Computed values

Formula & Space group & Case & Functional & Remark & Surface energy [J/m²] \\
\hline
AlZnIr$_4$B$_4$ (110) surface & C2/m & film 5.7 angstroms in thickness & GGA-PBE & doubtful: it includes the strain energy of another functional's geometry & 2.4 \\